Calculated properties

We ran transition-state theory on rev-vdW-DF2//r2SCAN+rVV10 on the reaction Ru(tmm)(CO)3 → Ru(tmm)(CO)2* + CO* (Ru(tmm)(CO)3 = tricarbonyl(trimethylenemethane)ruthenium) at a full inhibitor layer of butyl(dimethylamino)dimethylsilane (bound by SiMe2(nBu)(NMe2) → SiC8H20N* + ½ H2; 1.9 per nm²) on bare Ru(0001) (1.57 nm² cell, gas at 10 Pa) (remark: not checked against measurements; from a constrained structure, not a true saddle; the inhibitors move aside, over an unknown barrier; the rate leaves out the wait in a deeper state, so may be far too fast; the top may be a constrained point on the way into the layer; with estimated vibrations) and found that its k_B T² d ln k/dT for the reaction from the adsorbed state at 250 °C is 0.32 eV, its base-10 logarithm of the unimolecular rate constant from the adsorbed state in s⁻¹ at 250 °C is 8.9, its log10 of the back-reaction rate constant in s⁻¹ at 250 °C is -17.7 and its base-10 logarithm of the reactive sticking coefficient, 250 °C is -7.8.
We ran transition-state theory on rev-vdW-DF2//r2SCAN+rVV10 on the reaction O-H* + InCp → O-In* + CpH (InCp = (cyclopentadienyl)indium) at a full inhibitor layer of aniline (bound by aniline + OH* → C6H6N* + H2O; 4.5 per nm²) on non-crystalline Al2O3 with 7.2 surface OH groups per square nanometer (1.11 nm² cell, gas at 10 Pa) (remark: not checked against measurements; one patch of a glass that a learned potential made; the slab has a lower form; with estimated vibrations) and found that its k_B T² d ln k/dT for the reaction from the adsorbed state at 250 °C is 2.01 eV, its base-10 logarithm of the unimolecular rate constant from the adsorbed state in s⁻¹ at 250 °C is -6.8, its log10 of the back-reaction rate constant in s⁻¹ at 250 °C is -2.3 and its base-10 logarithm of the reactive sticking coefficient, 250 °C is -21.2.
When the reaction Mo(CO)3(cht·H)* + H2 → MoH(CO)3* + cht·H2 on methylated amorphous SiO2 (a model of SiOCH), with 2.8 Si-CH3 and 1.4 OH per nm², carrying the product of O-H* + Mo(cht)(CO)3 → O-Mo(CO)3(cht·H)* (1.45 nm² cell, gas at 10 Pa) is calculated with transition-state theory on HSE06-D3(BJ)//r2SCAN+rVV10 (remark: not checked against measurements; a higher saddle may lie on the way; one patch of a glass that a learned potential made; the precursor's own reaction is doubtful; the slab may have a lower form; with estimated vibrations), the k_B T² d ln k/dT for the reaction from the adsorbed state at 250 °C is 0.95 eV, the base-10 logarithm of the unimolecular rate constant from the adsorbed state in s⁻¹ at 250 °C is 0.9, the log10 of the back-reaction rate constant in s⁻¹ at 250 °C is 1.1 and the base-10 logarithm of the reactive sticking coefficient, 250 °C is -12.0.
We ran transition-state theory on HSE06-D3(BJ)//r2SCAN+rVV10 on the reaction [C8H17S]* + Hf(NMe2)4 → NMe2* + [C8H17S]Hf(NMe2)3 (Hf(NMe2)4 = tetrakis(dimethylamido)hafnium) at a full inhibitor layer of 1-octanethiol (bound by OctSH + OH* → C8H17S* + H2O; 4.2 per nm²), less one molecule per cell, on non-crystalline HfO2 with 6.7 surface OH groups per square nanometer (1.19 nm² cell, gas at 10 Pa) (remark: not checked against measurements; from a constrained structure, not a true saddle; one patch of a glass that a learned potential made; the products lie above the transition state; with estimated vibrations) and found that its k_B T² d ln k/dT for the reaction from the adsorbed state at 250 °C is 0.90 eV, its base-10 logarithm of the unimolecular rate constant from the adsorbed state in s⁻¹ at 250 °C is -1.2, its log10 of the back-reaction rate constant in s⁻¹ at 250 °C is 12.6 and its base-10 logarithm of the reactive sticking coefficient, 250 °C is -14.0.